Simulation summary

Compound  Space group  System  experiment  Theory  Remark  Result
WMo  Cmmm  (100) surface, 6.3 Å film  -  DFT-PBEsol  -  average nearest-neighbor distance 2.598 angstrom; film thickness (nucleus to nucleus) 4.432 angstrom; closest atom–atom distance 2.591 angstrom
ZrCo2Si2 (100)  I4/mmm, tetragonal  5.6 Å thick  -  DFT-PBEsol  -  surface energy 2.87 J/m^2
Al2BiScO6  R3, rhombohedral  Ge-for-Bi substitution, 1 out of 4  -  DFT-r2SCAN  -  calculated largest energy gap near the Fermi level 1.710 eV; calculated HOMO-LUMO energy gap ΔEHL 0.840 eV
GaAl2  -  (001) film, about 9 Å thick ({111} on the underlying cubic axes), with Sn for the outermost Al  -  WC  -  work function Φ 4.11 eV
ZnGeCS  I212121, orthorhombic  -  -  PBE0@PBE  -  calculated largest energy gap near the Fermi level 1.847 eV; calculated HOMO-LUMO energy gap ΔEHL 1.847 eV
Tl3SbS3  R3m  neutral S-on-Sb antisite, 28-atom cell  -  DFT-PBEsol  -  mean outward relaxation of the nearest neighbours around the defect -0.137 angstrom; maximum change in position of a host atom 0.149 angstrom
InAlN2  I-42d  (110) surface, 5.0 Å film  -  DFT-PBEsol  -  average nearest-neighbor distance 1.890 angstrom; film thickness (nucleus to nucleus) 3.688 angstrom; closest atom–atom distance 1.804 angstrom
Zr2As3Se  P4mm, tetragonal  neutral As vacancy defect (5-fold site), 24-site supercell  -  SCAN  -  electronic density of states near the Fermi level (within about 0.4 eV) 0.306 states/eV per atom
SnSi2Ge3 (100)  I-4m2, tetragonal  8.1 Å thick hydrogen-passivated film  -  DFT-PBE  -  surface formation energy with respect to the bulk and H2 molecules 0.152 J/m^2
VTi5N6 (100)  C2/m, monoclinic  12.6 Å thick  -  DFT-r2SCAN  -  electronic density of states near the Fermi level (within about 0.2 eV) 0.440 states/eV per atom
stishovite (SiO2)  P42/mnm  -  formation enthalpy = -874.4 kJ/mol, or -3.0207 eV/atom (stishovite, 298 K)  r2SCAN+rVV10  doubtful: it includes the strain energy of another functional's geometry  enthalpy of formation -3.00 eV atom⁻¹
Co2Rh  P-3m1, trigonal  -  -  SevenNet-0 (machine-learned potential)  -  enthalpy of formation 0.05 eV atom⁻¹
Nb3W3C5  Cm  -  -  revPBE  -  calculated band-gap energy 0.00 eV
Ba3AgN  P63/mmc, hexagonal  -  -  WC  doubtful  electronic density of states near the Fermi level (within about 0.4 eV) 0.729 states/eV per atom
AlInPSb  R3m, rhombohedral  -  -  HSE06@PBE  -  calculated band-gap energy 0.73 eV
Ti3WC2  Ima2  -  -  r2SCAN+SOC  -  electronic density of states near the Fermi level (within about 0.4 eV) 0.624 states/eV per atom